Calculated properties

According to DFT-r2SCAN, TiCrAg in P4/nmm has a mean Bader basin volume (Ti) of 12.2 Å³, a mean Bader basin volume (Cr) of 15.3 Å³ and a mean Bader basin volume (Ag) of 19.6 Å³.

According to DFT-r2SCAN, BaPdPtGa in R3m has a mean Bader basin volume (Ba) of 27.8 Å³, a mean Bader basin volume (Pd) of 22.9 Å³, a mean Bader basin volume (Pt) of 26.3 Å³ and a mean Bader basin volume (Ga) of 17.3 Å³.

At the DFT-r2SCAN level, Ba$_{2}$SrMg$_{2}$ in Cmmm, orthorhombic shows a mean Bader basin volume (Ba) of 47.9 Å³, a mean Bader basin volume (Sr) of 25.8 Å³ and a mean Bader basin volume (Mg) of 52.0 Å³.

At the r2SCAN+U level, Sr$_{3}$Cr$_{2}$O$_{8}$ in C2, monoclinic shows a mean Bader basin volume (Sr) of 16.4 Å³, a mean Bader basin volume (Cr) of 7.4 Å³ and a mean Bader basin volume (O) of 14.5 Å³.

At the r2SCAN+rVV10 level, In3Se2S2 in C2/m shows a mean Bader basin volume (In) of 19.0 Å³, a mean Bader basin volume (Se) of 35.1 Å³ and a mean Bader basin volume (S) of 30.5 Å³.

According to DFT-r2SCAN, Y$_{2}$Rh$_{2}$Sn in C2/c, monoclinic has a mean Bader basin volume (Y) of 16.0 Å³, a mean Bader basin volume (Rh) of 24.6 Å³ and a mean Bader basin volume (Sn) of 25.4 Å³.

According to DFT-r2SCAN, ZrTaMnFe in F$\bar{4}$3m, cubic has a mean Bader basin volume (Zr) of 12.8 Å³, a mean Bader basin volume (Ta) of 16.1 Å³, a mean Bader basin volume (Mn) of 15.2 Å³ and a mean Bader basin volume (Fe) of 15.5 Å³.

According to r2SCAN+rVV10, Tl$_{3}$PaU$_{2}$Te$_{6}$ in C2/m, monoclinic has a mean Bader basin volume (Tl) of 31.7 Å³, a mean Bader basin volume (Pa) of 24.3 Å³, a mean Bader basin volume (U) of 24.7 Å³ and a mean Bader basin volume (Te) of 41.3 Å³.

According to DFT-r2SCAN, La2Rh4AgSn3 in P-4m2 has a mean Bader basin volume (La) of 22.4 Å³, a mean Bader basin volume (Rh) of 22.0 Å³, a mean Bader basin volume (Ag) of 19.3 Å³ and a mean Bader basin volume (Sn) of 20.8 Å³.

At the DFT-r2SCAN level, YCu$_{4}$Zn in F$\bar{4}$3m, cubic shows a mean Bader basin volume (Y) of 14.2 Å³, a mean Bader basin volume (Cu) of 14.2 Å³ and a mean Bader basin volume (Zn) of 16.1 Å³.

According to DFT-r2SCAN, V$_{4}$Mn$_{5}$Fe in P4/mmm, tetragonal has a mean Bader basin volume (V) of 11.5 Å³, a mean Bader basin volume (Mn) of 14.3 Å³ and a mean Bader basin volume (Fe) of 13.6 Å³.

According to r2SCAN+rVV10, K$_{3}$UPu$_{2}$S$_{6}$ in C2/m, monoclinic has a mean Bader basin volume (K) of 20.9 Å³, a mean Bader basin volume (U) of 21.2 Å³, a mean Bader basin volume (Pu) of 21.1 Å³ and a mean Bader basin volume (S) of 32.6 Å³.

At the DFT-r2SCAN level, LaIrPd in Imma, orthorhombic shows a mean Bader basin volume (La) of 19.6 Å³, a mean Bader basin volume (Ir) of 20.7 Å³ and a mean Bader basin volume (Pd) of 17.7 Å³.

At the DFT-r2SCAN level, TiV6Al in Amm2 shows a mean Bader basin volume (Ti) of 11.7 Å³, a mean Bader basin volume (V) of 14.7 Å³ and a mean Bader basin volume (Al) of 16.3 Å³.

According to DFT-r2SCAN, Fe$_{4}$Rh$_{5}$Pd$_{2}$ in C2/m, monoclinic has a mean Bader basin volume (Fe) of 10.2 Å³, a mean Bader basin volume (Rh) of 15.9 Å³ and a mean Bader basin volume (Pd) of 15.7 Å³.

According to r2SCAN+rVV10, Cs3PdCl6 in P21/c has a mean Bader basin volume (Cs) of 38.4 Å³, a mean Bader basin volume (Pd) of 14.0 Å³ and a mean Bader basin volume (Cl) of 33.1 Å³.